Computed values

According to PBEsol, a neutral N vacancy (next to 3 Hf and 3 Ti) in Ti2HfCN2 [P3m1] (24-atom cell, from the pure elements) has a formation energy of 3.19 eV. According to rev-vdW-DF2, a neutral molybdenum vacancy defect (next to 6 S) in WMo₂S₄Se₂ [P3m1, No. 156] (36-atom supercell, elemental reference states) has a formation energy of 6.61 eV. According to WC, neutral interstitial aluminum in rhombohedral AlF₃ (fluorine-rich, 32 atoms/cell) (remark: doubtful: it includes the strain energy of another functional's geometry) has a formation energy of 20.60 eV. According to PET-OMat-S (machine-learned potential), a neutral nitrogen vacancy defect (next to 1 Al, 1 Ga and 2 In) in InGaAlN₃ [Cm, No. 8] (36-atom supercell, elemental reference states) has a formation energy of 1.78 eV. According to PBE, a neutral Hf vacancy (next to 5 N and 1 O) in Hf5N5O2 [C2/m] (36-atom cell, from the pure elements) has a formation energy of 5.83 eV. At the PBE+D3(BJ) level, a neutral Te vacancy in Nb2S3Te [P3m1] (24-atom cell, from the pure elements) shows a formation energy of 1.46 eV. According to revTPSS, a neutral zinc vacancy defect in L21 AuAgZn₂ (32-atom supercell, elemental reference states) (remark: doubtful: it includes the strain energy of another functional's geometry) has a formation energy of 1.00 eV. At the revTPSS level, a neutral Sb vacancy in Al2AsSb [R3m] (28-atom cell, from the pure elements) (remark: doubtful: it includes the strain energy of another functional's geometry) shows a formation energy of 3.17 eV.